Simulation summary

When the (110) facet of Ti2FePtSb2 (titanium iron platinum antimonide) (space group I-42d) (8.5-Å-thick slab) is calculated with LDA+U, the electron affinity is 4.41 eV.
When Ga3PAs2(100) surface (space group C2) (5.9-Å-thick slab) is calculated with MS0, the electron affinity is 4.79 eV.